Compound & Symmetry & System & Functional & Remark & Result \\
\hline
Al₈Mo₂Ti & #8 & tantalum-for-titanium substitution (Ta_Ti), site fraction 1/5 & r²SCAN & - & substitution energy E_sub 0.2 eV \\
Y2CuGa & P4/mmm & - & HSE & - & theoretical band gap E_g 0.0 eV \\
Sn₄NiIr (101) & #123 & 3.6-Å-thick slab & HSE & doubtful & density of electronic states g(E) within roughly 0.2 eV on either side of the Fermi level 0.498 states/eV per atom \\
K3CuC4N4 & R3c & - & HSE & - & theoretical max. energy gap near E_F 5.634 eV; theoretical highest occupied to lowest unoccupied eigenvalue gap 5.634 eV \\
Ca2Al2O5 & Ima2 & As substituting for O (site 1 of 3), 10% As & GGA-PBEsol & - & total magnetization of the cell 1 μ_B; highest spin moment of any atom 0.458 μ_B \\
Ir₂Ti (100) & #65 & 3.8-Å-thick slab & r²SCAN & - & density of electronic states g(E) within roughly 0.2 eV on either side of the Fermi level 1.282 states/eV per atom \\
ordered Sn₀.₃Si₀.₇ & #44 & - & GGA-PBEsol & doubtful: it relaxed to a cell whose proportions differ from the given one's by over 8% & density of electronic states g(E) within roughly 0.4 eV on either side of the Fermi level 0.129 states/eV per atom \\
Pt₄Mo₅ (110) & #139 & 17.7-Å-thick slab & r2SCAN+SOC & doubtful: it includes the strain energy of another functional's geometry & surface formation energy 2.3 J/m2 \\
InB₂P₂As & #156 & - & PET-OMAD-S (machine-learned potential) & without LO-TO splitting & highest-frequency Γ mode without LO–TO splitting 713 cm-1 \\
CsHSe & #2 & neutral selenium vacancy defect (Vac_Se), supercell size: 36 atoms, reference: pure elements & r²SCAN & - & formation energy 2.3 eV \\
AuPd₃P₈ & #148 & - & r²SCAN & - & density of electronic states g(E) within roughly 0.4 eV on either side of the Fermi level 0.350 states/eV per atom \\
Y3Rh2AgIn3 & P31m & neutral Rh-on-Y antisite, 27-atom cell, from the pure elements & HSE & doubtful: it includes the strain energy of another functional's geometry & formation energy 2.1 eV \\
Ni₃Ti₅ (110) & #123 & 8.4-Å-thick slab & HISS & - & workfunction 4.0 eV \\
ordered Bi₂Sn₀.₅Si₀.₅O₅ & #8 & - & r²SCAN & - & onset of the high-absorption region (α ≥ 10/μm) 3.786 eV; reflectance R at λ = 589 nm 15.50 %; index of refraction at 589 nm 2.299; optical extinction coefficient at a wavelength of 589 nm 0.000; index of refraction at 193 nm 2.388; optical extinction coefficient at a wavelength of 193 nm 1.120 \\
ordered Mg₀.₄Zn₀.₄Cd₀.₂O & #44 & - & HSEsol & doubtful: it includes the strain energy of another functional's geometry & mixing enthalpy with respect to Imm2 Mg₂Zn₃O₅ and Imm2 Mg₂Cd₃O₅ 5.755 meV atom⁻¹ \\
β-TaNO (100) & #14 & 4.9-Å-thick slab & WC & - & ionization potential 6.5 eV \\
SrIr2Si2 & - & (100) film, about 8 Å thick (on the ordered crystal's own axes), with Ru for the outermost Ir & TASK & - & workfunction 3.2 eV \\
Ag₈Cr (001) & #139 & 4.1-Å-thick slab & HSE & - & net magnetization 0.6 μB per atom \\
ordered CsI₀.₅Br₁.₅ & #8 & - & HSE & - & G_Hill 2.34 GPa; VRH Young's modulus 6.28 GPa; ν (Hill average) 0.344; aggregate compressional wave velocity V_P 1.704 km s⁻¹; polycrystalline transverse sound velocity 0.830 km s⁻¹; elastic Debye temperature θ_D 74.57 K \\
ordered RbAl₀.₅Ga₀.₅Se₁.₅S₀.₅ & #1 & - & PET-MAD-S 1.6 (machine-learned potential) & - & G_Hill 8.55 GPa; VRH Young's modulus 21.77 GPa; ω_max(Γ) of the simulation cell 441.9 cm-1; mixing enthalpy with respect to P1 Rb₂Al₂Se₃S and P1 Rb₂Ga₂Se₃S 0.391 meV atom⁻¹; ν (Hill average) 0.274; aggregate compressional wave velocity V_P 2.773 km s⁻¹ \\
B20 AlPd (110) & - & 10.3-Å-thick slab & r²SCAN & - & surface formation energy 1.8 J/m2 \\
Ti3Ga & Pmmn & (100) surface, 4.6 Å film & HSE & - & theoretical band gap E_g 0.0 eV \\
ordered AlP₀.₆As₀.₄ (010) & #8 & 7.8-Å-thick slab & HSE & - & ionization potential 6.1 eV \\
Ag₂Cr₂SbS₆ & #12 & - & HISS & - & net magnetization 0.5 μB per atom \\
LaNiN & P42/mmc & Cl substituting for N, 1 in 8 & GGA-PBEsol & - & substitution energy E_sub 1.4 eV \\
Zn₈Ag₄La & #12 & neutral silver vacancy defect (Vac_Ag) (site 1 of 2), 26-atom simulation cell & vdW-DF-cx & - & density of electronic states g(E) within roughly 0.4 eV on either side of the Fermi level 0.475 states/eV per atom \\
CoAuS₂ & #194 & - & GGA-PBEsol & - & frequency of the lowest Γ-point optical mode (negative values denote imaginary frequencies) 42.58 cm-1 \\
Zn₂Mg₂SrGe₂ & #166 & lithium-for-zinc substitution (Li_Zn), site fraction 1/8 & GGA-PBEsol & doubtful & density of electronic states g(E) within roughly 0.4 eV on either side of the Fermi level 0.244 states/eV per atom \\
Sc₃SiS₂ & #12 & titanium-for-scandium substitution (Ti_Sc) (site 1 of 2), site fraction 1/15 & r²SCAN & - & a 6.457 Å; b-axis lattice constant 11.28 Å; c lattice constant 3.727 Å; average nearest-neighbor distance at the 6-coordinate dopant site 2.597 Å; per-atom volume change ΔV/V_0 -1.209 % \\
NiPdCaP₂ (100) & #119 & 6.0-Å-thick slab & HISS & - & theoretical band gap E_g 0.0 eV \\
Ir₂Ti₃Ge₃ (101̄0) & #189 & 6.1-Å-thick slab & SOGGA & - & workfunction 4.5 eV \\
Sn₂CdPbSe₂S₂ & #12 & - & LDA & doubtful: the gap is so narrow that the bands may be inverted & hole conductivity effective mass (directional harmonic mean) 0.222 m0 \\